## hexagonal barium bismuth sulfide BaBi2S4 (P-6, no. 174)
HSE06 results
theoretical band gap: 1.8 eV

## CrMo17N36 (R3m)
HSE06 results
theoretical band gap: 1.0 eV

## Pb4GeTeS4 (R-3m)
HSE06 results
theoretical band gap: 0.6 eV

## monoclinic Rb2B2Se7 (C2/c, no. 15)
HSE06 results
theoretical band gap: 2.8 eV

## triclinic (NO2)8Pt(AsF6)7F6 (P-1, no. 2)
HSE06 results
theoretical band gap: 1.8 eV

## cubic Au32SeS15 (P-43m, no. 215)
B3LYP results
theoretical band gap: 3.2 eV

## hexagonal barium strontium iodide Ba2SrI6 (P-62m, no. 189)
HSE06 results
theoretical band gap: 3.7 eV

## monoclinic scandium titanium oxide Sc2Ti2O7 (C2/m, no. 12)
evGW0 results
theoretical band gap: 6.5 eV